Simulation summary

compound; symmetry; case; theory; density of states N(E) averaged over approximately EF ± 0.2 eV [states/eV per atom]; mean Fermi velocity ⟨vF⟩ [10⁵ m/s]
CdBi2; P6/mmm; on the lattice of TlBi2; PBE+SOC; 0.633; 7.067